First-principles data

formula  space group  case  theory  Seebeck coefficient at 600 K and a carrier concentration of 1e+18 cm⁻³ [μV K⁻¹]  Seebeck coefficient at 600 K and a carrier concentration of 1e+19 cm⁻³ [μV K⁻¹]  Seebeck coefficient at 600 K and a carrier concentration of 1e+20 cm⁻³ [μV K⁻¹]  Seebeck coefficient at 600 K and a carrier concentration of 1e+21 cm⁻³ [μV K⁻¹]
AgZnAsS3  Cc  holes  HSE06 + SOC  693  495  299  123